Simulation summary

Compound	System	Theory	Remark	Result
hydrolytic cleavage of the indium–antimony bond of the InSb model compound In(OH)2(H2O)-SbH2 by H2O in an aqueous medium	hydrolysis in pure H₂O, 3 explicit waters in addition to the reactants	PBE0-D3(BJ)/SMD//B3LYP-D4	this method missed its lab check; no saddle was found, so a constrained structure stands in for it; includes the metal's uptake of water; the metal may hold too few waters	ΔG‡(TS2) with respect to the separated reactants for In–Sb bond scission at 25 °C 73.3 kJ mol⁻¹
aqueous Si-Br bond hydrolysis in the halogen-etched Si model cluster SiH2(SiH3)-Br	extra explicit H2O: 3, medium: pure water, mechanism: associative	PBE0-D3(BJ)/SMD//B3LYP-D4	this method missed its lab check; in ωB97M-V/SMD it lies below a neighboring minimum, so is no barrier from that side	ΔG_TS2 (Si-Br breaking + H transfer, T = 25 °C, relative to the free reactants) 7.0 kJ mol⁻¹
the aqueous cleavage of the Si-N bond of Si(NH2)2-NH in the ring Si(NH2)2NH(SiH2NH) (a cluster model of silicon nitride) by HF with H3O⁺	3 further explicit waters, etchant at 1 mol/L, its parts already together, associative path	ωB97M-V/SMD//B3LYP-D4	this method missed its lab check; in ωB97M-V/SMD it lies below a neighboring minimum, so is no barrier from that side	ΔG‡(TS2, H transfer) measured from the separated reactants at 25 °C -66.9 kJ mol⁻¹
aqueous silicon–hydrogen bond oxidation in the Si(GeH3)3–H cluster model of SiGe with HO2⁻ as the oxidizing agent	extra explicit H2O: 3, etchant: 1 mol/L, reaction type: multistep oxidation	ωB97M-V/C-PCM//B3LYP-D4	this method missed its lab check; probably too high, as this functional overestimates saddles with a long O-O bond	ΔG(isolated reactants → TS2) at 25 °C (H-O forms while Si-H and O-O break in TS2) 86.4 kJ mol⁻¹
aqueous cleavage of the Sb-O bond of Sb(OH)2-OSb(OH)2 (a cluster model of the native oxide of a III-V compound of Sb) by HF with H3O⁺	associative mechanism, 3 additional explicit waters, preformed etchant complex at 1 mol/L	r²SCAN-D4/SMD//B3LYP-D4	this method missed its lab check; in ωB97M-V/SMD it lies below a neighboring minimum, so is no barrier from that side	ΔG‡(TS2, H transfer) measured from the separated reactants at 25 °C -15.4 kJ mol⁻¹
Ge-Ge scission by HF2⁻(aq) (Ge model cluster: GeHF2-GeH3)	explicit solvation by 3 further H2O, 1 mol dm⁻³ etchant, by an associative mechanism	ωB97M-V/SMD//B3LYP-D4	this method missed its lab check; in ωB97M-V/SMD it lies below a neighboring minimum, so is no barrier from that side	Gibbs energy at 25 °C of the 2nd TS (Ge–F bond formation, 2 hydrogen transfers) minus that of the separated reactants 58.2 kJ mol⁻¹
Si–N bond cleavage in Si(CH2SiH3)(OH)2-NHSiH3 (a cluster model of SiCN) by HF2⁻ in aqueous solution	explicit solvation by 3 further H2O, 1 mol dm⁻³ etchant, by an associative mechanism	LC-ωPBE-D3(BJ)/SMD//B3LYP-D4	this method missed its lab check; in ωB97M-V/SMD it lies below a neighboring minimum, so is no barrier from that side	ΔG‡(TS2) with respect to the separated reactants for Si–N bond scission at 25 °C 7.4 kJ mol⁻¹
the aqueous cleavage of the Si-Si bond of SiH(OH)-Si on an edge of a ten-atom cage cut from silicon and capped with H, as on a (100) face (a cluster model of silicon) by HF2⁻	3 further explicit waters, etchant at 1 mol/L, associative path	ωB97M-V/C-PCM//B3LYP-D4	this method missed its lab check; the vibrations don't confirm a saddle	Gibbs free energy ΔG at 25 °C of the second transition state, in which the Si–Si bond breaks, referenced to infinitely separated reactants 49.8 kJ mol⁻¹
the aqueous cleavage of the Si-N bond of Si(NHSiH3)(NH2)2-NH2 (a cluster model of silicon nitride) by H3PO4	3 further explicit waters, etchant at 1 mol/L, associative path	PBE0-D3(BJ)/SMD//B3LYP-D4	this method missed its lab check; in ωB97M-V/SMD it lies below a neighboring minimum, so is no barrier from that side	Gibbs energy ΔG at 25 °C of transition state 2 (2 hydrogen transfers) referenced to infinitely separated reactants -28.6 kJ mol⁻¹
Si–Si bond-breaking reaction in H2O solution between the F⁻ anion and an edge Si(OH)F-Si unit of the H-saturated Si10 cage representing a silicon (100) facet	explicit solvation by 3 further H2O, 1 mol dm⁻³ etchant, by an associative mechanism	ωB97M-V/C-PCM//B3LYP-D4	this method missed its lab check; no saddle was found, so a constrained structure stands in for it	Gibbs free energy ΔG at 25 °C of the second transition state, in which the Si–Si bond breaks, referenced to infinitely separated reactants 7.9 kJ mol⁻¹
attack of HF2⁻ in water that breaks the Si-Si dimer bond (SiH-Si) of a nine-atom Si(100) cage capped with H (a silicon cluster model)	explicit solvation by 3 further H2O, 1 mol dm⁻³ etchant, by an associative mechanism	PBE0-D3(BJ)/SMD//B3LYP-D4	this method missed its lab check; no saddle was found, so a constrained structure stands in for it	Gibbs free energy ΔG at 25 °C of the second transition state, in which the Si–Si bond breaks, referenced to infinitely separated reactants 82.7 kJ mol⁻¹
aqueous cleavage of the Si-O bond of SiF3-OSO2OH (a cluster model of SiO2 in sulfuric acid) by acid hydrolysis with H3O⁺	explicit solvation by 3 further H2O, 1 mol dm⁻³ etchant, by an associative mechanism	ωB97M-V/SMD//B3LYP-D4	this method missed its lab check; no saddle was found, so a constrained structure stands in for it; probably too high, as the hydronium must stay beside the bond	G(TS2) − ΣG(isolated reactants) for the Si–O bond-forming step at 25 °C 17.2 kJ mol⁻¹
rupture of the Si–Si bond in Si(SiH3)2(OH)-SiH3 (a cluster representing silicon) by hydrolysis in aqueous medium with NH3 as promoter	explicit solvation by 3 further H2O, 1 mol dm⁻³ etchant, by an associative mechanism	PBE0-D3(BJ)/SMD//B3LYP-D4	this method missed its lab check; no saddle was found, so a constrained structure stands in for it	Gibbs free energy ΔG at 25 °C of the second transition state, in which the Si–Si bond breaks, referenced to infinitely separated reactants 84.4 kJ mol⁻¹
hydrolytic ring opening of the silicon nitride model cluster Si(NH2)2NH(SiH2NH)2 at the Si–N bond of Si(NH2)2-NH with H3PO4 assistance in aqueous solution	explicit solvation by 3 further H2O, 1 mol dm⁻³ etchant, by an associative mechanism	PBE0-D3(BJ)/SMD//B3LYP-D4	this method missed its lab check; in ωB97M-V/SMD it lies below a neighboring minimum, so is no barrier from that side	Gibbs energy ΔG at 25 °C of transition state 2 (2 hydrogen transfers) referenced to infinitely separated reactants -4.4 kJ mol⁻¹
Si–Cl bond-breaking reaction of SiH3-Cl with HF in water	explicit solvation by 3 further H2O, 1 mol dm⁻³ etchant, by an associative mechanism	ωB97M-V/SMD//B3LYP-D4	this method missed its lab check; no saddle was found, so a constrained structure stands in for it	ΔG‡(TS2) with respect to the separated reactants for Si–Cl bond scission at 25 °C 36.1 kJ mol⁻¹
Ga–As bond cleavage in Ga(OH)2(H2O)-AsH2 (a cluster model of GaAs) by OH⁻ in aqueous solution	1 further explicit water, etchant at 1 mol/L, hydrolysis	r²SCAN-D4/SMD//B3LYP-D4	this method missed its lab check; in ωB97M-V/SMD it lies below a neighboring minimum, so is no barrier from that side; includes the metal's uptake of water; the metal may hold too few waters; with so few waters the separated reactants lie too high, so the etchant seems too reactive	ΔG‡(TS2, H transfer) measured from the separated reactants at 25 °C -10.9 kJ mol⁻¹
HF-induced Ge-Ge bond breaking in GeHF2-GeH3 (a germanium cluster model) in water	explicit solvation by 3 further H2O, 1 mol dm⁻³ etchant, by an associative mechanism	ωB97M-V/SMD//B3LYP-D4	this method missed its lab check; the vibrations don't confirm a saddle	Gibbs free energy ΔG at 25 °C of the second transition state, in which the Ge–Ge bond breaks, referenced to infinitely separated reactants 161.4 kJ mol⁻¹
reaction of H3O⁺(aq) with the low-k SiOCH model cluster Si(CH3)2(OH)-CH3 that hydrolyzes the Si–C bond	1 M etchant, +3 explicit H2O, dissociative route	LC-ωPBE-D3(BJ)/SMD//B3LYP-D4	this method missed its lab check; in ωB97M-V/SMD it lies below a neighboring minimum, so is no barrier from that side; probably too high, as the hydronium must stay beside the bond	ΔG‡(TS2, H transfer) measured from the separated reactants at 25 °C 121.3 kJ mol⁻¹
rupture of the Si–N linkage of Si(NH2)3–N(SiH3)2 (a molecular model of silicon nitride) by HF and H3O⁺ acting together in water	associative mechanism, 3 additional explicit waters, preformed etchant complex at 1 mol/L	r²SCAN-D4/SMD//B3LYP-D4	this method missed its lab check; in ωB97M-V/SMD it lies below a neighboring minimum, so is no barrier from that side	Gibbs energy ΔG at 25 °C of transition state 2 (2 hydrogen transfers) referenced to infinitely separated reactants -47.4 kJ mol⁻¹; ΔG(separated reactants → H-transfer TS3) at 25 °C -91.9 kJ mol⁻¹
Ga–P bond cleavage in Ga(OH)2(H2O)-PH2 (a cluster model of GaP) by OH⁻ in aqueous solution	explicit solvation by 4 extra waters, 1 molar etchant, hydrolytic mechanism	ωB97M-V/C-PCM//B3LYP-D4	this method missed its lab check; in ωB97M-V/SMD it lies below a neighboring minimum, so is no barrier from that side; includes the metal's uptake of water; the metal may hold too few waters	ΔG‡(TS2, H transfer) measured from the separated reactants at 25 °C 6.2 kJ mol⁻¹
hydrolytic cleavage of the indium–phosphorus bond of the InP model compound In(OH)2(H2O)-PH2 by H2O in an aqueous medium	1 further explicit water, in pure water, hydrolysis	r²SCAN-D4/SMD//B3LYP-D4	this method missed its lab check; in ωB97M-V/SMD it lies below a neighboring minimum, so is no barrier from that side; includes the metal's uptake of water; the metal may hold too few waters	ΔG‡(TS2) with respect to the separated reactants for In–P bond scission at 25 °C 45.0 kJ mol⁻¹
the aqueous cleavage of the Si-N bond of Si(NH2)2(OH)-NHSiH3 (a cluster model of silicon nitride) by HF2⁻	3 further explicit waters, etchant at 1 mol/L, associative path	DLPNO-CCSD(T)/CBS//B3LYP-D4 plus ωB97M-V/SMD solvation	this method missed its lab check; in ωB97M-V/SMD it lies below a neighboring minimum, so is no barrier from that side	ΔG‡(TS2, H transfer) measured from the separated reactants at 25 °C 44.4 kJ mol⁻¹; ΔG(separated reactants → H-transfer TS3) at 25 °C 48.0 kJ mol⁻¹; ΔG(TS4) vs. separated reactants (Si–N cleavage, 25 °C) 7.3 kJ mol⁻¹
low-k OSG Si-O scission by HF with H3PO4 (aqueous, cluster model Si(OSiH3)2(CH3)-OSiH3)	associative mechanism, 3 additional explicit waters, preformed etchant complex at 1 mol/L	PBE0-D3(BJ)/SMD//B3LYP-D4	this method missed its lab check; in ωB97M-V/SMD it lies below a neighboring minimum, so is no barrier from that side	Gibbs energy ΔG at 25 °C of transition state 2 (2 hydrogen transfers) referenced to infinitely separated reactants 63.4 kJ mol⁻¹
the aqueous cleavage of the Si-O bond of Si(OSiH3)(OH)2-OSiH3 (a cluster model of SiO2) by HF2⁻	3 further explicit waters, etchant at 1 mol/L, associative path	PBE0-D3(BJ)/SMD//B3LYP-D4	this method missed its lab check; in ωB97M-V/SMD it lies below a neighboring minimum, so is no barrier from that side; the vibrations don't confirm a saddle	ΔG‡(TS2, H transfer) measured from the separated reactants at 25 °C 39.8 kJ mol⁻¹